First-principles data

Formula & Space group & System & Theory & Remark & Result \\
\hline
aqueous cleavage of the Si-O bond of Si(OH)2-O in the ring Si(OH)2O(SiH2O)4 (a cluster model of SiO2) by two HF & - & microsolvated by 3 additional H2O, c(preassociated etchant) = 1 mol/L, associative path & r2SCAN-D4/SMD//B3LYP-D4 & this method missed its lab check; the change with temperature is unreliable & base-10 logarithm of the per-bond Eyring rate in s⁻¹ at 80 °C and a pre-associated etchant concentration of 1 mol L⁻¹ 4.6 \\
monoclinic ZrO₂ & - & complex of O-site Cl and Zr-site Y, charge +1, spin 1/2, on the O site with 3 Zr at a mean 2.09 Å, about C1 symmetry, nucleus: Zr with 7 O at 2.04 to 2.28 Å, 2.21 Å from the atom with the most spin & HSE & this charge is never the stable one; the isotropic part lacks core polarization & axial hyperfine parameter b of ⁹¹Zr (defined by A∥ = a + 2b) 0.49 MHz \\
gaseous ZnF & - & name: zinc monofluoride & binary-encounter-Bethe (BEB) theory on G0W0 levels//ωB97X-D3(BJ) & not checked against measurements & electron-impact TICS at 10 eV 0.0538 Å²; electron-impact TICS at 12 eV 0.224 Å²; electron-impact TICS at 15 eV 0.624 Å²; electron-impact TICS at 20 eV 1.43 Å²; electron-impact TICS at 30 eV 2.70 Å²; electron-impact TICS at 50 eV 3.92 Å² \\
slab model of the antipolar orthorhombic Pbca Hf₀.₅Zr₀.₅O₂ (001) surface (free-standing, 6 cation layers) & - & 10.0 × 5.2 × 5.1 Å indexing cell, Hf and Zr planes alternating, bare, 1 Hf replaced by Sr with 1 O vacancy per 53 Å², dopants in the central layers & LDA on r2SCAN+rVV10 geometries & not checked against measurements; the doped film is only metastable; includes a rearrangement of a face & solution energy with chemical potentials set by B1 SrO and m-HfO₂ 0.829 eV per Sr; magnitude of the doping-induced change in the vacuum-level step 0.24 eV \\
protonolysis reaction Si(OCH₃)₂(OH)₂(g) + H₂O(g) → Si(OCH₃)(OH)₃(g) + CH₃OH(g) & - & - & r2SCAN-D4//ωB97X-D3(BJ) & - & H(products) − H(reactants) at 298 K 2.5 kJ mol⁻¹ \\
Ge(110):H & - & reaction Cl(g) + H* → HCl(g) (abstraction by a radical) at a surface Ge atom, 1.36 nm² surface cell & rev-vdW-DF2//r2SCAN+rVV10 & not checked against measurements & E(separated products) − E(separated reactants) -1.55 eV; energy of reaction from isolated reactants to adsorbed products, before any product desorbs -1.77 eV; energy of desorption of the gaseous product 0.22 eV \\
reaction AlH2(hfac)* → AlH2* + hfac* on Al/Cu-terminated θ-CuAl2(101) & - & hfac: hexafluoroacetylacetonate & rev-vdW-DF2 & this method missed its lab check; the saddle has no imaginary mode on a rigid slab; the surface itself rearranges; the barrier may be too low, as DFT didn't follow the whole path; DFT didn't follow the whole path & forward activation barrier from the adsorbed reactant 1.37 eV; apparent activation energy relative to the gas-phase reactant -0.65 eV \\
amorphous In-Ga oxide (In:Ga = 3:1) & - & Ga atom (bonded to 4 O; 3.45 Å from the defect) at an O vacancy (charge 0; the missing O was bonded to 3 In and 1 Ga; nearest metals Ga at 1.6 Å, In at 2.0 Å, In at 2.3 Å, In at 2.7 Å and Ga at 3.4 Å) & r²SCAN & such values missed their lab check; a learned potential made the glass; it may ionize in a larger cell & ⁷¹Ga quadrupole coupling constant (C_Q) 11.6 MHz; ηQ 0.86 \\
W-for-Al substitution at the Σ9 (221)[11̄0] STGB of CsCl-type RuAl & - & one impurity atom per 0.80 nm² & GGA-PBEsol & not checked against measurements & energy change on moving the solute from a substitutional site in bulk RuAl to the most stable segregation site 0.33 eV \\
bare 4H-SiC(11-20) & - & C atom (bonded to 3 H and O) of intact adsorbed MeOH, coverage 0.93 per nm² & r2SCAN ΔSCF on r2SCAN+rVV10 geometries & at best metastable, as a reacted form is lower & initial-state term of ΔEB(C 1s) relative to the substrate line 2.49 eV \\
bilayer WSi₂N₄ in the parallel AbBcBbA BcCaCcB configuration & - & P = 4 GPa along the layer normal, ABC notation starting at the bottom, uppercase for anion sites & rev-vdW-DF2 & not checked against measurements & calculated band gap 1.74 eV \\
reaction Ir(Me-amd)(CO)2* + O* → Ir(CH3NC(CH3)NCH2)(CO)2* + OH* on Ir(111) precovered with 7.4 O per nm² & - & 1.61 nm² cell, Me-amd: N,N'-dimethylacetamidinate & optB88-vdW//rev-vdW-DF2 & the same calculation in rev-vdW-DF2 missed its lab check on clean surfaces' barriers; the clean surface's cell may differ in width & difference in gas-referenced transition-state energy between the covered and clean surfaces (covered − clean) 1.50 eV \\
adsorbed PF on the Mo–Si-terminated t-MoSi₂(110) surface (t = tetragonal) & - & - & rev-vdW-DF2 & - & adsorbate net charge from Bader charge analysis -1.09 e; change in work function due to adsorption of one adsorbate per 1.25 nm² 0.30 eV; ω_max of the adsorbate (harmonic) 728 cm^-1 \\
ordered Hf₀.₅Zr₀.₅O₂ & Pc & complex of Hf-site Sr and Hf-site Sr, polar orthorhombic phase, Hf and Zr in alternate (001) planes, charge -2, atom: Sr with 8 O at 2.34 to 3.07 Å, part of the defect & PBEsol ΔSCF on r2SCAN geometries & such values missed their lab check, which had only other elements & Sr 3d XPS chemical shift vs. Sr on the Hf site (q = -2) 0.99 eV \\
fluorinated monoclinic HfO2(-111), with 18.3 F per nm² & - & ligand transfer F* + Al(CH3)3 → CH3* + AlF(CH3)2, which hands CH3 to a top Hf atom (originally bonded to 5 F and 3 O; already with 1 CH3 in place of as many F), 1.31 nm² cell & r2SCAN+rVV10 & this method missed its lab check on barriers; a higher saddle may lie on the way; a surface atom is also pulled from its site; the product has a lower form; the starting surface has a lower form; the surface is metastable, as it has a lower form & overall barrier height with desorption, max(Ej − Ei) for state j after state i 2.61 eV \\
reaction Hf(MeCp)2* → Hf(cyclo[C(CH2)CHCHCHCH])(MeCp)* + H* on Hf/N-terminated HfN(100) & - & - & harmonic transition-state theory on RPBE//rev-vdW-DF2 & the barrier may be too low, as DFT didn't follow the whole path & log10 of the forward rate coefficient in s⁻¹ at 200 °C 5.1; log10 of the forward rate coefficient in s⁻¹ at 300 °C 6.4; log10 of the forward rate coefficient in s⁻¹ at 400 °C 7.4 \\
ScF3(100) at its fivefold site & - & ligand transfer F* + Al(CH3)3 → CH3* + AlF(CH3)2, which hands CH3 to a top Sc atom (originally bonded to 5 F), 1.62 nm² cell & r2SCAN+rVV10 & - & length of the newly formed C-Sc bond in the product 2.53 angstrom \\
OH-terminated α-cristobalite SiO₂(101) with 4.9 single Si-OH groups per nm² & - & band of the symmetric C-H stretch of CH3 bonded to C (mixed with the symmetric C-H stretch of CH2 bonded to C and N; 2 modes per cell) at the reacting site after the step O-H* + SiMe3(NEt2) → O-SiMe2(NEt2)* + CH4, cell area 1.6 nm² & rev-vdW-DF2 & the product may have lower forms & d_avg of the bonds involved in the stretching mode 1.102 angstrom \\
diamond (C) & - & I at a substitutional site, charge state +2, 1 unpaired electron & r2SCAN + T-matrix & not checked against measurements; leaves out scattering by the defect's spin or reorientation & lowest frequency of resonant phonon scattering, identified from phase shifts, sharp or broad 4.9 THz \\
amorphous oxide with a metal composition of In:Ga:Zn = 3:2:1 & - & O atom (bonded to 1 Ga and 3 Zn at 1.85 to 2.20 Å), defect-free, melt-quenched sample 6 & r²SCAN & such values missed their lab check; a learned potential made the glass; the sign means little, as η is near 1 & electric quadrupole coupling constant C_Q of the O-17 nucleus -3.20 MHz; ηQ 0.93 \\
amorphous oxide with a metal composition of In:Ga:Zn = 1:3:6 & - & Zn atom (bonded to 4 O; 3.67 Å from the defect) (the higher in shift of 2 such) at interstitial H (charge -1; as H on metal; nearest metals Zn at 1.7 Å, Zn at 1.9 Å, Zn at 2.0 Å, Zn at 3.1 Å and Zn at 3.4 Å) & r²SCAN & not checked against measurements; a learned potential made the glass; usually not the lowest form at this charge; includes a lasting rearrangement of the glass; without the cell's charged background, about 0.2 eV higher per unit of positive charge; with the core hole its sign may differ & ΔEB(Zn 1s, initial state) with respect to the pristine-film Zn average 0.02 eV; defect-induced initial-state shift in the Zn 1s binding energy of the same atom -0.06 eV \\
clean CoSi₂(111) surface with Si–Co–Si trilayer termination & - & surface Co atom (bonded to 7 Si, and to Al of the adsorbate; 0.6 Å below the adsorbate-free surface's top heavy atom) beside intact adsorbed AlMeCl2, adsorbate coverage of 0.91 per nm² & PBEsol ΔSCF on r2SCAN+rVV10 geometries & its lab check passed, but had no case like this; its calibration, in a metal, may not carry over; at best metastable, as a reacted form is lower & binding energy of the Co 2p3/2 photoemission line (zero at the Fermi level, calibrated using one measured line) 778.72 eV \\
amorphous oxide with a metal composition of In:Ga:Zn = 5:1:3 & - & O atom (bonded to 1 In, 1 Ga and 2 Zn; 3.05 Å from the defect) at interstitial H (charge +1; as a hydroxyl; nearest metals Ga at 2.3 Å, In at 2.5 Å, Ga at 2.8 Å, In at 2.9 Å and Zn at 3.0 Å) & LAK on r2SCAN geometries & such values missed their lab check; a learned potential made the glass; includes a lasting rearrangement of the glass & electric quadrupole coupling constant C_Q of the O-17 nucleus 3.55 MHz \\
amorphous oxide with a metal composition of In:Ga:Zn = 1:2:1 & - & O atom (bonded to 2 In and 2 Ga; 3.63 Å from the defect) at an O vacancy (charge 0; the missing O was bonded to 2 In, 1 Ga and 1 Zn; nearest metals Zn at 1.7 Å, In at 2.1 Å, In at 2.1 Å, Ga at 2.5 Å and In at 3.3 Å) & LAK on r2SCAN geometries & such values missed their lab check; a learned potential made the glass & electric quadrupole coupling constant C_Q of the O-17 nucleus 1.95 MHz \\